Simulation summary

| formula | system | theory | remark | internuclear distance of the nitrogen-hydrogen bond [Å] | internuclear distance of the nitrogen-silicon bond [Å] | N–Ti(ads) bond length [Å] | H···A hydrogen-bond length (accepted from N) [Å] |
|---|---|---|---|---|---|---|---|
| β-Si$_3$N$_4$ (0001) facet functionalized with NH$_2$ at 6.0/nm² and NH at 6.0/nm² | surface N atom (bonded to H and Si, and to Ti of the adsorbate; accepting an H bond from N; 0.1 Å above the adsorbate-free surface's top heavy atom) beside intact adsorbed TiI4, 0.67 nm⁻² coverage | r²SCAN+rVV10 | a bond of the surface opens | 1.03 | 1.75 | 1.92 | 1.92 |